Computed values

Formula & Case & Theory & Remark & Result \\
\hline
TiTc(110)/K$_2$SiF$_6$(110) interface & - & r2SCAN+rVV10 & this method failed a lab check: work of separation & ideal work of separation (W$_{sep}$) 0.47 J/m² \\
Fm-3m Cu(111) on P42/mnm MgF2(110) & - & r2SCAN+rVV10 with HSE06 band edges & this method failed a lab check: a barrier's change between two metals on one substrate & Φ$_{Bn}$ 2.95 eV; Φ$_{Bp}$ 6.68 eV \\
amorphous-SiO$_2$/mostly crystalline HfO$_2$ interface with an oxide layer of Gd at a dose of 10.9×10¹⁴ cations per cm² & - & DFT-r2SCAN & a learned potential made the glass; this method failed its lab check & threshold voltage shift -0.701 V; thickness gain 3.941 angstrom; energy difference ΔE per cation relative to the parent oxide crystal -0.099 eV \\
LaGa$_{0.75}$Al$_{0.25}$O$_3$/SrTi$_{0.25}$Sn$_{0.75}$O$_3$, (001) orientation, at the in-plane lattice constant of SrTiO$_3$ & - & a dielectric-dependent hybrid+SOC & - & VBM of LaGa0.75Al0.25O3 relative to SrTi0.25Sn0.75O3 0.575 eV; calculated band gap E$_g$ of LaGa0.75Al0.25O3 5.949 eV; calculated band gap E$_g$ of SrTi0.25Sn0.75O3 5.517 eV \\
GeSb$_2$Te$_4$(0001)/BaSiO$_3$(001) interface & - & r2SCAN+rVV10 & - & ideal work of separation (W$_{sep}$) 0.27 J/m²; shortest interatomic distance across the interface 3.02 angstrom; interfacial dipole 0.52 eV \\
Pt/CdSe(10$\bar{1}$0) & - & DFT-r2SCAN & - & γ$_{int}$ 0.81 J/m² \\
Au(111)/InAs(111)A interface & - & r2SCAN+rVV10 & - & shortest interatomic distance across the interface 2.44 angstrom; interfacial dipole 0.35 eV \\
film of CuAlSe$_2$(110) on Ga$_2$AsP(112) [zincblende (110)], lattice match 2 & - & r2SCAN+rVV10 with dielectric-dependent hybrid r2SCAN band edges & not checked against measurements & VBM of CuAlSe$_2$ relative to Ga$_2$AsP -0.45 eV; CBM of CuAlSe$_2$ relative to Ga$_2$AsP 0.26 eV \\
interfacial Bi occupying an Ge-or-Si site in the CoSi$_2$(001)/Si$_{0.5}$Ge$_{0.5}$(001) contact & 1.62×10¹⁴ atoms/cm² & DFT-HSE06 & the contact is strongly strained; a lone dopant may differ; an idealized interface; the same calculation in r2SCAN failed its lab check & E$_{seg}$ (relative to bulk Si$_{0.5}$Ge$_{0.5}$) -0.80 eV; E$_{seg}$ (relative to bulk CoSi$_2$) -1.58 eV; impurity transfer energy from bulk Si$_{0.5}$Ge$_{0.5}$ to bulk CoSi$_2$ 0.78 eV \\
MoNi4 on O-terminated diamond(111) & - & r2SCAN with HSE06 band edges & this method failed its lab check & Φ$_{Bn}$ 3.51 eV; Φ$_{Bp}$ 1.79 eV \\
vertical PtSTe/W$_{0.25}$Mo$_{0.75}$S$_2$ heterostructure of monolayers & - & HSE06 with r2SCAN's spin-orbit shift & - & calculated band gap E$_g$ of W0.25Mo0.75S2 2.064 eV; calculated band gap E$_g$ of PtSTe 1.230 eV \\
film of tetragonal ZrO$_2$(100) on ThCu$_2$P$_2$(0001) & - & r2SCAN+rVV10 with HSE06 band edges & - & VBM of ZrO$_2$ relative to ThCu$_2$P$_2$ -3.14 eV; CBM of ZrO$_2$ relative to ThCu$_2$P$_2$ 2.21 eV \\
C2/c LiTa3O8(110) on P43212 SiO2(001) & - & r2SCAN+rVV10 with HSE06 band edges & - & VBM of LiTa$_3$O$_8$ relative to SiO$_2$ 0.62 eV; CBM of LiTa$_3$O$_8$ relative to SiO$_2$ -2.07 eV \\
Pm-3m SrTiO3(110) on Pnnm RuSb2(110) & - & r2SCAN+rVV10 & - & ideal work of separation (W$_{sep}$) 0.59 J/m²; shortest interatomic distance across the interface 2.08 angstrom; interfacial dipole -0.52 eV \\
a-Al$_2$O$_3$ covered by crystalline Nb$_3$Zr, with 7 O/nm² at the interface & - & DFT-r2SCAN & a learned potential made the glass; this method failed its lab check & effective workfunction Φ$_{eff}$ 3.996 eV \\
amorphous Ti0.9P0.1O2.05 on GaN & - & r2SCAN with hybrid band edges & a learned potential made the glass & VBM of GaN relative to Ti$_{0.9}$P$_{0.1}$O$_{2.05}$ 1.104 eV \\
Sr$_3$V$_2$O$_8$(0001)/BeO(0001)A interface & - & r2SCAN+rVV10 & - & ideal work of separation (W$_{sep}$) 2.35 J/m²; shortest interatomic distance across the interface 1.84 angstrom; interfacial dipole -3.15 eV \\
ThP(100) contact to ZnGeAs$_2$(100) & - & r2SCAN+rVV10 with HSE06 band edges & this method failed a lab check: a barrier's change between two metals on one substrate & Φ$_{Bn}$ 0.35 eV; Φ$_{Bp}$ 0.67 eV \\
YGe/SiGe(110) & - & r2SCAN with HSE06 band edges & - & Φ$_{Bn}$ 0.73 eV; Φ$_{Bp}$ 0.31 eV \\
a-Al$_2$O$_3$ covered by Rh$_3$Nb & - & DFT-r2SCAN & a learned potential made the glass; this method failed a lab check: effective work function on HfO₂ & effective workfunction Φ$_{eff}$ 4.562 eV \\
SiO$_2$/Si(001) abrupt interface with Te substituted for Si & 0.42×10¹⁴ atoms/cm² & DFT-r2SCAN & another sort of site lies lower; an idealized interface; this method failed its lab check & energy of segregation from the silicon interior to the interface 0.25 eV; ΔV$_{dopant}$ (electron energy, SiO$_2$ − Si) -0.23 eV \\
W(110) on Mo2C(111) (ζ-Fe2N structure) & - & r2SCAN+rVV10 & - & separation work 4.54 J/m²; work of adhesion W$_{ad}$ (at most 2γ_metal) 4.54 J/m²; contact angle θ 81 °; equilibrium interfacial distance d$_0$ 1.76 angstrom \\
P-3m1 La2O3(0001) on R-3m Sr2NI(0001) & - & r2SCAN+rVV10 with HSE06 band edges & - & VBM of La$_2$O$_3$ relative to Sr$_2$NI -0.06 eV; CBM of La$_2$O$_3$ relative to Sr$_2$NI 2.42 eV \\
YIr/InGaP$_2$(001) & - & r2SCAN with HSE06 band edges & this method failed its lab check & Φ$_{Bn}$ 0.49 eV; Φ$_{Bp}$ 1.24 eV \\